Simulation summary

Q: What does PET-OMAD-S (machine-learned potential) give for the point defect Sb_Se (site 4 of 4) in Pt2Se8SnTi (space group #2) (1 in 16) (remark: doubtful: it includes the strain energy of another functional's geometry)?
A: The substitution energy E_sub is 1.18 eV.

Q: What does r²SCAN give for the point defect Sn_Si (10-fold site) in Ce5Si3 (space group #140) (1 in 12) (remark: doubtful: it includes the strain energy of another functional's geometry)?
A: The substitution energy E_sub is 0.05 eV.

Task: estimate the SevenNet-l3i5 (machine-learned potential) result for the point defect Al_B in BCoLaN (space group #129) (1 in 8).
Answer: substitution energy E_sub 1.04 eV

Task: estimate the GGA-PBEsol result for the point defect Sn_In (site 1 of 2) in Cu2HfIn2Ni2Ti (space group #115) (1 in 8).
Answer: substitution energy E_sub -0.35 eV

Q: What does MACE-MPA-0 (machine-learned potential) give for the point defect Hg_Ga in Ag2GaS4Sc (space group #82) (1 in 5)?
A: The substitution energy E_sub is 1.97 eV.

Task: estimate the GGA-PBEsol result for Co substituting for Ni (site 3 of 3) in La2Ni3P4 (space group P-4m2) (1 in 12).
Answer: substitution energy E_sub 0.32 eV

Task: estimate the PET-OMat-S (machine-learned potential) result for Ti substituting for Y in Y2Si2O7 (space group P21/m) (1 in 8).
Answer: substitution energy E_sub 3.37 eV

Task: estimate the r²SCAN result for the point defect Ga_Au (site 4 of 5) in Au12InMg3 (space group #123) (1 in 24) (remark: doubtful).
Answer: substitution energy E_sub 0.21 eV